Simulation summary

FeCoSn2Si2 (No. 5) / DFT (PBEsol) / mean distance from Sn to its 15 nearest neighbours 2.949 Å / mean distance from Si to its 15 nearest neighbours 2.937 Å